DFT results

La<sub>3</sub>RhTe<sub>4</sub> in R3m, rhombohedral
functional: GGA-PBE
net magnetization: 0.0 μ_B/atom